First-principles data

Compound; Symmetry; Case; Functional; Remark; Result
ordered GeTe0.5Se0.5; No. 26; n-type conduction; r²SCAN + spin-orbit coupling; The undoped crystal's own electrons and holes change the coefficient by 10 μV/K or more up to 10¹⁹ per cm³ at 600 K and up to 10²⁰ at 900 K, and the second set's often at heavier doping and lower temperature too. Those values, of which some even have their sign reversed, hang on the gap, and on giving electrons and holes the same relaxation time. r2SCAN usually makes a gap too narrow. HSE06 gives these bands a gap of 0.36 eV; Seebeck coefficient at 900 K (doping 1e+19 per cm³) -16 μV/K
6-MnP4; P-1; electrons; r²SCAN + spin-orbit coupling; The undoped crystal's own electrons and holes change the coefficient by 10 μV/K or more up to 10¹⁸ per cm³ at 600 K and up to 10²⁰ at 900 K, and the second set's often at heavier doping and lower temperature too. Those values, of which some even have their sign reversed, hang on the gap, and on giving electrons and holes the same relaxation time. r2SCAN usually makes a gap too narrow; Seebeck coefficient at 900 K (doping 1e+19 per cm³) -158 μV/K
Li2BaMg2Si2; No. 166; p-type conduction; r²SCAN + spin-orbit coupling; The undoped crystal's own electrons and holes change the coefficient by 10 μV/K or more up to 10²⁰ per cm³ at 300 K, up to 10²⁰ at 600 K and up to 10²⁰ at 900 K, and the second set's often at heavier doping and lower temperature too. Those values, of which some even have their sign reversed, hang on the overlap, and on giving electrons and holes the same relaxation time. r2SCAN can close a real gap. HSE06 gives these bands no gap; Seebeck coefficient at 900 K (doping 1e+20 per cm³) 3 μV/K
CaAg2O4; No. 88; p-type conduction; HSE06 + spin-orbit coupling; -; "Seebeck coefficient at 900 K (doping 1e+18 per cm³) 885 μV/K; Seebeck coefficient at 900 K (doping 1e+19 per cm³) 687 μV/K; Seebeck coefficient at 900 K (doping 1e+20 per cm³) 488 μV/K; Seebeck coefficient at 900 K (doping 1e+21 per cm³) 291 μV/K"
double perovskite La2MgGeO6; -; n-type conduction; HSE06 + spin-orbit coupling; -; "Seebeck coefficient at 900 K (doping 1e+18 per cm³) -704 μV/K; Seebeck coefficient at 900 K (doping 1e+19 per cm³) -506 μV/K; Seebeck coefficient at 900 K (doping 1e+20 per cm³) -308 μV/K; Seebeck coefficient at 900 K (doping 1e+21 per cm³) -126 μV/K"
CaScO(AsO4); No. 15; p-type conduction; HSE06 + spin-orbit coupling; -; "Seebeck coefficient at 900 K (doping 1e+18 per cm³) 826 μV/K; Seebeck coefficient at 900 K (doping 1e+19 per cm³) 627 μV/K; Seebeck coefficient at 900 K (doping 1e+20 per cm³) 429 μV/K; Seebeck coefficient at 900 K (doping 1e+21 per cm³) 230 μV/K"
Ba6Nb2O11; No. 1; n-type conduction; r²SCAN + spin-orbit coupling; -; "Seebeck coefficient at 900 K (doping 1e+18 per cm³) -743 μV/K; Seebeck coefficient at 900 K (doping 1e+19 per cm³) -545 μV/K; Seebeck coefficient at 900 K (doping 1e+20 per cm³) -347 μV/K; Seebeck coefficient at 900 K (doping 1e+21 per cm³) -150 μV/K"
Ba9Ge4O; I4/m; holes; HSE06 + spin-orbit coupling; -; Seebeck coefficient at 900 K (doping 1e+19 per cm³) -97 μV/K